Q: What does HISS+SOC give for In2AlAs2Sb (I-4m2, tetragonal)?
A: The computed smallest valence-to-conduction band gap at the same k-point is 0.876 eV.

Task: estimate the DFT (PBEsol) result for Fr2NaTlCl6 (Fm-3m, cubic).
Answer: enthalpy of formation -1.5 eV/atom

Q: What does DFT (r2SCAN) give for Mo_Al in ZnAl2O4 spinel (Fd-3m, cubic) (substituted fraction x = 1/8)?
A: The substitution energy is 4.9 eV.

Q: What does DFT (r2SCAN) give for a neutral N vacancy (site 4 of 5) in InGa5N5As (Cm) (36-atom cell)?
A: The density of states within about 0.4 eV of the Fermi energy is 0.107 states/eV per atom.

Q: What does DFT (PBEsol) give for Pt_i⁰ in Pt5B2 (P-1, triclinic) (28-site supercell)?
A: The density of states within about 0.4 eV of the Fermi energy is 0.463 states/eV per atom.

Q: What does PET-OMat-S (machine-learned potential) give for HfZr5N5 (C2/m, monoclinic)?
A: The bulk modulus K is 214 GPa.

Task: estimate the MGGAC result for SrPbHf2O6 (Cm, monoclinic).
Answer: average electron effective mass 0.61 m_e

Task: estimate the hybrid DFT (HSE06) result for the (11-20) AlB2-type BaGa2 surface (4.4 Å slab).
Answer: work function 2.6 eV